Computed values

[r²SCAN+U shifted to the HSE06 gap] F6MgV (C2): static index of refraction (electronic only) = 1.58, high-frequency dielectric constant = 2.49, refractive index at 589 nm = 1.60, Δn (long-wavelength limit) = 0.037, Δn(589 nm) = 0.039, Abbe number = 38
[r²SCAN shifted to the HSE06 gap] Li6H5F (C2/m): static index of refraction (electronic only) = 1.76, high-frequency dielectric constant = 3.11, refractive index at 589 nm = 1.81, Δn (long-wavelength limit) = 0.002, Δn(589 nm) = 0.003, Abbe number = 24
[r²SCAN shifted to the HSE06 gap] BaCoIO6 (P312): static index of refraction (electronic only) = 1.91, high-frequency dielectric constant = 3.65, refractive index at 589 nm = 1.95, Δn (long-wavelength limit) = 0.109, Δn(589 nm) = 0.127, Abbe number = 31
[r²SCAN shifted to the HSE06 gap] F6ScSnTl (P3): static index of refraction (electronic only) = 1.70, high-frequency dielectric constant = 2.90, refractive index at 589 nm = 1.73, Δn (long-wavelength limit) = 0.051, Δn(589 nm) = 0.056, Abbe number = 33
[r²SCAN shifted to the HSE06 gap] BaPtF6 (R-3m): static index of refraction (electronic only) = 1.66, high-frequency dielectric constant = 2.74, refractive index at 589 nm = 1.67, Δn (long-wavelength limit) = 0.054, Δn(589 nm) = 0.057, Abbe number = 52
[r²SCAN shifted to the HSE06 gap] Dy2ErK3O6 (C2/m): static index of refraction (electronic only) = 1.80, high-frequency dielectric constant = 3.26, refractive index at 589 nm = 1.83, Δn (long-wavelength limit) = 0.071, Δn(589 nm) = 0.076, Abbe number = 43
[r²SCAN shifted to the HSE06 gap] Cl2NaO4Sb3 (Amm2): static index of refraction (electronic only) = 2.21, high-frequency dielectric constant = 4.87, refractive index at 589 nm = 2.30, Δn (long-wavelength limit) = 0.143, Δn(589 nm) = 0.157, Abbe number = 17
[r²SCAN+rVV10 shifted to the HSE06 gap] C30H30Gd2N2O16 (P-1): static index of refraction (electronic only) = 1.72, high-frequency dielectric constant = 2.95, refractive index at 589 nm = 1.76, Δn (long-wavelength limit) = 0.057, Δn(589 nm) = 0.064, Abbe number = 25
[r²SCAN+U shifted to the HSE06 gap] CaHMn3NaO15Si5 (P-1): static index of refraction (electronic only) = 1.68, high-frequency dielectric constant = 2.82, refractive index at 589 nm = 1.69, Δn (long-wavelength limit) = 0.018, Δn(589 nm) = 0.019, Abbe number = 62; vs lab value: refractive index 1.708 (marsturite, at 589 nm, greatest principal value)
[r²SCAN shifted to the HSE06 gap] O9Sr4Ta2 (P63/m): static index of refraction (electronic only) = 1.86, high-frequency dielectric constant = 3.46, refractive index at 589 nm = 1.89, Δn (long-wavelength limit) = 0.078, Δn(589 nm) = 0.084, Abbe number = 42
[r²SCAN+rVV10 shifted to the HSE06 gap] C12H8B2I2 (C2/m): static index of refraction (electronic only) = 2.06, high-frequency dielectric constant = 4.24, refractive index at 589 nm = 2.25, Δn (long-wavelength limit) = 0.531, Δn(589 nm) = 0.728, direct absorption edge (α = 1 μm⁻¹) = 2.48 eV
[r²SCAN+rVV10 shifted to the HSE06 gap] I6KLi2Np (R3): static index of refraction (electronic only) = 1.89, high-frequency dielectric constant = 3.56, refractive index at 589 nm = 1.93, Δn (long-wavelength limit) = 0.007, Δn(589 nm) = 0.011, Abbe number = 27